L12 Ni3Fe (space group Pm-3m)
functional: LDA
magnetic moment per atom: 1.2 Bohr magnetons per atom
experiment: saturation moment per atom = 1.22 μB (single crystal, 300 K, atomically ordered, volume magnetization)

Hf2Co4Ga3 (space group C2/m), (110) slab, 11.1 Å thick layer
functional: WC
magnetic moment per atom: 0.2 Bohr magnetons per atom

Zr2CoS4 (space group Cm), (010) surface, 8.9 Å film
functional: r2SCAN
magnetic moment per atom: 0.2 Bohr magnetons per atom

CrPd4 (space group I4/m), (110) surface, 4.3 Å film
functional: r2SCAN+SOC
remark: not the ground state
magnetic moment per atom: 0.7 Bohr magnetons per atom

GdLa2O3 (space group P-3m1), (10-10) surface, 6.1 Å film
functional: HSEsol
magnetic moment per atom: 1.2 Bohr magnetons per atom

PtNi2Cu5 (space group I4/mmm), (100) slab, 5.4 Å thick layer
functional: PBEsol
magnetic moment per atom: 0.1 Bohr magnetons per atom

EuIrSn2 (space group Cmcm), (001) slab, 7.5 Å thick layer
functional: r2SCAN
magnetic moment per atom: 1.7 Bohr magnetons per atom

HfZrMn3Ge4 (space group Fmm2)
functional: PBEsol
magnetic moment per atom: 0.5 Bohr magnetons per atom